Calculated properties

trigonal AlCuAg<sub>2</sub> (space group P3m1, trigonal)
functional: r2SCAN meta-GGA
N(E) within ~0.2 eV of E<sub>F</sub>: 0.256 states/eV per atom
average band velocity magnitude at E<sub>F</sub>: 9.066 10⁵ m/s
polarization-averaged intraband plasma energy: 7.141 eV
ab-plane unscreened plasma frequency: 7.185 eV
unscreened plasma frequency along c: 7.051 eV
orientation-averaged ρλ product: 10.56 10⁻¹⁶ Ω m²

alpha-Zr (space group P63/mmc)
functional: DFT (PBEsol)
N(E) within ~0.2 eV of E<sub>F</sub>: 1.013 states/eV per atom
average band velocity magnitude at E<sub>F</sub>: 2.938 10⁵ m/s
G<sub>VRH</sub>: 31.06 GPa
Young's modulus E in the Hill approximation: 84.36 GPa
C<sub>11</sub>: 143.3 GPa
C<sub>12</sub>: 70.45 GPa
measured: shear modulus = 32.8 GPa, Young's modulus = 94.5 GPa (hexagonal, 298 K), C11 = 143 GPa (hexagonal, single crystal, 298 K), C12 = 74 GPa (single crystal)

AlB2-type YB2 (space group P6/mmm), -3.6% biaxial strain in the (0001) plane, other dimensions held
functional: DFT (PBE)
N(E) within ~0.2 eV of E<sub>F</sub>: 0.356 states/eV per atom
average band velocity magnitude at E<sub>F</sub>: 5.883 10⁵ m/s
polarization-averaged intraband plasma energy: 5.554 eV
ab-plane unscreened plasma frequency: 5.868 eV
unscreened plasma frequency along c: 4.866 eV
orientation-averaged ρλ product: 10.19 10⁻¹⁶ Ω m²

cubic CdAg<sub>2</sub>Y (space group Fm-3m, cubic), keeping the MgAg<sub>2</sub>Cd lattice
functional: DFT-LDA
N(E) within ~0.2 eV of E<sub>F</sub>: 0.583 states/eV per atom
average band velocity magnitude at E<sub>F</sub>: 5.414 10⁵ m/s